DFT results

Compound  System  Method  Remark  ΔE_uptake of the ligand [eV]
fluorinated α-phase Al₂O₃(0001) with 15.3 F per square nanometre  reaction Al* + en(g) → Al(en)* (en = ethylenediamine) at a top Al atom (originally bonded to 3 O and 3 F), 1.37 nm² slab cell  rev-vdW-DF2//r2SCAN+rVV10  not checked against measurements  -0.64
adsorbate-free m-HfO₂(-111)  reaction Hf* + HCOOH(g) → Hf(HCOO)* + H* (on O) at a top Hf atom (originally bonded to 6 O), 1.31 nm² slab cell  RPBE//r2SCAN+rVV10  not checked against measurements  -1.60
amorphous form of GaF₃  reaction GaCl2* + F* + HCl(g) → GaCl3* + HF(g) at a top Ga atom (originally bonded to 5 F), 1.39 nm² slab cell  rev-vdW-DF2//r2SCAN+rVV10  not checked against measurements; a state may be metastable; one site of one small amorphous model  0.04
BaF2(111)  reaction Ba* + F* + Sn(acac)2(g) → Ba(acac)* + SnF(acac)(g) at a top Ba atom (originally bonded to 7 F), 1.48 nm² cell  RPBE//r2SCAN+rVV10  not checked against measurements  0.47
(110) surface of ZnF₂  reaction Zn(NMe2)* + F* + Ga(NMe2)3(g) → Zn(NMe2)2* + GaF(NMe2)2(g) at a top Zn atom (originally bonded to 5 F), 1.65 nm² slab cell  ωB97M-V//r2SCAN+rVV10  not checked against measurements; a state may be metastable  0.31
clean w-ZnO(10-10)  reaction Zn(OiPr)* + iPrOH(g) → Zn(OiPr)2* + H* (on O) at a top Zn atom (originally bonded to 3 O), 1.34 nm² slab cell  RPBE//r2SCAN+rVV10  not checked against measurements  -0.13
β-ZrF4(100)  reaction Zr(OiPr)2* + F* + iPrOH(g) → Zr(OiPr)3* + HF(g) at a top Zr atom (originally bonded to 6 F), 1.54 nm² cell  HSE06-D3(BJ)//r2SCAN+rVV10  not checked against measurements; a state may be metastable  0.67
(10-14) surface of CoCl₂  reaction Co* + Cl* + H2(g) → CoH* + HCl(g) at a top Co atom (originally bonded to 5 Cl), 1.49 nm² slab cell  rev-vdW-DF2//r2SCAN+rVV10  not checked against measurements; another spin state is close in energy; its electronic state is in doubt  1.61
β-Si3N4(0001) with 6.0 F and 6.0 NH per nm²  reaction Si* + F* + Sn(acac)2(g) → Si(acac)* + SnF(acac)(g) at a top Si atom (originally bonded to 3 N and 1 F), 1.50 nm² cell  rev-vdW-DF2//r2SCAN+rVV10  not checked against measurements  0.35
(010) surface of YF₃  reaction Y* + NH3(g) → Y(NH3)* at a top Y atom (originally bonded to 8 F), 1.66 nm² slab cell  r2SCAN+rVV10  not checked against measurements  -1.15
fluorinated (-111) facet of m-ZrO₂ carrying 18.0 F per square nanometre  reaction Zr(NMe2)3* + F* + HNMe2(g) → Zr(NMe2)4* + HF(g) at a top Zr atom (originally bonded to already come out onto the surface, 6.4 Å from its site, and has 6 F), 1.33 nm² cell of a rebuilt version of the surface  r2SCAN+rVV10  not checked against measurements; a state may be metastable; includes a rearrangement of the surface; the surface has many rebuilt forms, and lower ones may exist; the surface is metastable, as it has a lower form  0.66
(001) surface of SnF₄  reaction Sn* + F* + SiH4(g) → SnH* + SiH3F(g) at a top Sn atom (originally bonded to 6 F), 1.65 nm² slab cell  ωB97M-V//r2SCAN+rVV10  not checked against measurements; a state may be metastable  -1.08
(0001) surface of LaF₃  reaction LaH2* + F* + SiH4(g) → LaH3* + SiH3F(g) at a top La atom (originally bonded to 9 F), 1.33 nm² slab cell  RPBE//r2SCAN+rVV10  not checked against measurements  1.02
(010) surface of fluorinated β-Ga₂O₃, 11.6 F atoms/nm²  reaction Ga* + F* + CH4(g) → Ga(CH3)* + HF(g) at a top Ga atom (originally bonded to 3 F and 2 O), 1.37 nm² slab cell  r2SCAN+rVV10  not checked against measurements; the surface is metastable, as it has a lower form  1.06
(110) surface of MgF₂  reaction Mg(NMe2)* + F* + HNMe2(g) → Mg(NMe2)2* + HF(g) at a top Mg atom (originally bonded to 5 F), 1.58 nm² slab cell  ωB97M-V//r2SCAN+rVV10  not checked against measurements; a state may be metastable  2.75
GaN(0001), with three F for every four top Ga atoms  reaction GaCl2* + F* + SiCl4(g) → GaCl3* + SiFCl3(g) at a top Ga atom (originally bonded to 3 N and 3 F), 1.40 nm² slab cell  ωB97M-V//r2SCAN+rVV10  not checked against measurements; a state may be metastable; the polar slab has an unscreened field  -0.88